Computed values

NiCu2Zn (I-4m2); r2SCAN; interband ε2 (0.5 eV): 36; interband ε2 (0.75 eV): 26; interband ε2 (1 eV): 23; interband ε2 (1.25 eV): 21; interband ε2 (1.5 eV): 19; interband ε2 (2 eV): 23
CaLa4Ag5 (P4/mmm); r2SCAN; field gradient Vzz (Ca): 0.19 ×10²¹ V/m²; field gradient's asymmetry (Ca): 0.00; quadrupole coupling size (Ca): 0.192 MHz; highest NQR line (Ca): 0.041 MHz
La8Zn2Si (C2/m); r2SCAN; states at the Fermi level per eV per atom of its element (La 5d): 0.99; states at the Fermi level per eV per atom of its element (La 4f): 0.12; states at the Fermi level per eV per atom of its element (Zn 3d): 0.016; states at the Fermi level per eV per atom of its element (Si 3p): 0.26
Cu4Ge (I4/m); r2SCAN; elastic constant (C11): 205 GPa; elastic constant (C12): 123 GPa; elastic constant (C13): 120 GPa; elastic constant (C33): 195 GPa; elastic constant (C44): 67.8 GPa; elastic constant (C66): 64.8 GPa
Zr6InAl (P4/mmm); r2SCAN; reflectance (450 nm): 55 %; reflectance (550 nm): 57 %; reflectance (633 nm): 54 %; reflectance (650 nm): 54 %
Pt5Sn (R32); r2SCAN; permittivity at 633 nm (ε1): -9.6; permittivity at 633 nm (ε2): 21
YCu9Ag2 (R-3m); r2SCAN; permittivity at 633 nm (ε1): -12; permittivity at 633 nm (ε2): 13
CsRb2AlBi2 (Ibam); HSE06; calculated band gap: 0.58 eV
NaTlIBr (R3m); r²SCAN+rVV10; mean Bader basin volume (Na): 9.9 Å³; mean Bader basin volume (Tl): 33.5 Å³; mean Bader basin volume (I): 49.2 Å³; mean Bader basin volume (Br): 42.0 Å³
ZrPdP (P-62m); r2SCAN; volume: 16.0 Å³ per atom
NiGaSi (P4/nmm); r2SCAN; formation energy: -0.38 eV per atom
K2TlPaSe4 (P2/m); r²SCAN+rVV10; distance to the next valence band: 0.75 eV
La2Ir3ZnGe4 (P-4m2); r2SCAN; absorption of a small sphere in water (400 to 700 nm): 21 μm²/μm³; absorption of a small sphere in water (700 to 1350 nm): 6.1 μm²/μm³
La2O2(SO4) (I-42m); r2SCAN; formation energy: -2.88 eV per atom
BaRh4P2 (P42/mnm); r2SCAN; width of hyperbolic range: 0.00 eV; mean interband ε2 from 800 to 2500 nm: 35
Nb2Au (Fmmm); r2SCAN; interband ε2 (3 eV): 16; interband ε2 (5 eV): 12